First-principles data

Calculations on Ag6Cd2HgSn3S6Se6 (#1) with r2SCAN meta-GGA yield an excess enthalpy over a mechanical mixture of P1 Ag2HgSnS2Se2 and P1 Ag2CdSnS2Se2 of -0.763 meV/atom.